{"compound": "MnIrO4", "space_group": "P2/m", "method": "MS-B86bl", "remark": "doubtful", "magnetic moment per atom [μB/atom]": 0.35}
{"compound": "BaAuZn2Ge", "space_group": "I4mm", "method": "LDA", "near-Fermi-level density of states (DOS, window half-width ≈ 0.2 eV) [states/eV per atom]": 0.364}
{"compound": "MgZnV2O6", "space_group": "Amm2", "system": "spiral magnetic structure, 120° turn angle", "method": "HSE", "magnetic moment per atom [μB/atom]": 0.00}
{"compound": "Ru4PtGa5", "space_group": "P4/mmm", "method": "PET-MAD-S 1.6 (machine-learned potential)", "C44 [GPa]": 72.02, "isotropic Poisson ratio (VRH)": 0.328, "v_L (polycrystal) [km/s]": 4.969, "transverse sound velocity v_t of the polycrystalline aggregate [km/s]": 2.515, "Debye characteristic temperature from elastic data [K]": 350.8}